Compound; Theory; Remark; Result
Hf adatom on Cu(111); RPBE; the same calculation in r2SCAN+rVV10 missed its lab check on barriers; hopping diffusion barrier E_hop along the lowest-barrier direction 0.042 eV
single W adatom on Al(111) with In in a quarter of its top layer; RPBE; "not checked against measurements; the search for paths was incomplete; a lower route may have been missed; the adatom is metastable, as it's lower once it enters or rearranges the surface; a saddle lies slightly off the traced path; functionals disagree on its spin; the added element's arrangement is assumed"; "hopping diffusion barrier E_hop along the lowest-barrier direction 0.763 eV; activation barrier for atomic exchange between the adatom and the surface layer 0.693 eV"
adsorbed Ni monomer on compressively strained Ir(111) (1.5%, biaxial); RPBE; not checked against measurements; hopping diffusion barrier E_hop along the lowest-barrier direction 0.194 eV